* NaCl-type YBi, (1 0 0) surface plane: r²SCAN specific surface energy 0.54 J/m^2
* mullite-type Bi2Fe4O9: r²SCAN+rVV10 elastic shear modulus 45 GPa, modulus of elasticity in tension 116 GPa
* monoclinic Mg11 Sc1 Zn1 [C2/m, monoclinic]: r²SCAN ρ_calc 2.18 g cm⁻³, signed distance to the hull of all other phases (positive above) 76 meV atom⁻¹, cohesive energy (E_coh) 1.86 eV/atom, total density of states (TDOS) at E_F 0.39 per eV per atom
* orthorhombic Ba3 Cr1 O6 [Cmc2_1, orthorhombic]: r²SCAN (remark: without LO-TO splitting) highest optical phonon frequency at Γ 917 cm^-1